Q: What does r2SCAN meta-GGA give for cubic AuPtLaCa (F-43m, no. 216)?
A: The average Bader volume per Ca atom is 13.5 Å3, the average Bader volume per La atom is 21.3 Å3, the average Bader volume per Pt atom is 31.3 Å3 and the average Bader volume per Au atom is 29.5 Å3.

Q: What does r2SCAN meta-GGA give for orthorhombic GaAu5 (Cmmm, no. 65)?
A: The average Bader volume per Au atom is 18.2 Å3 and the average Bader volume per Ga atom is 12.7 Å3.